Calculated properties

[PBEsol] In₃LuC₃ (P6₃/mmc) (remark: doubtful: the gap is so narrow that the bands may be inverted): hole mass (harmonic mean over directions) = 0.131 m_e
[vdW-DF-cx] Sr₂TeSe₂ (I4/mmm), external pressure of 4 GPa: hole mass (harmonic mean over directions) = 0.459 m_e
[PBEsol] Lu₂Si₂Se₇ (C2/m): hole mass (harmonic mean over directions) = 0.389 m_e
[r2SCAN] SnMgF₆ (P-31c) (remark: doubtful): hole mass (harmonic mean over directions) = 5.464 m_e
[PBEsol] Ca5MgTe5S (Cm), +1.5% biaxial strain in the (100) plane, other dimensions held: hole mass (harmonic mean over directions) = 0.368 m_e, energy relative to the unstrained cell = 3.615 meV/atom, mean in-plane stress, positive in tension = 1.395 GPa
[r2SCAN+D4] gamma-MgH₂: hole mass (harmonic mean over directions) = 1.172 m_e
[GFN1-xTB (tight binding)] Pt₂SnTiS₈ (C2/m), -0.8% strain applied along the [001] axis: hole mass (harmonic mean over directions) = 0.628 m_e, energy relative to the unstrained cell = 0.188 meV/atom, uniaxial stress, positive in tension = -0.372 GPa
[r2SCAN] Al₆AsN₅ (P31m) (remark: doubtful): hole mass (harmonic mean over directions) = 1.723 m_e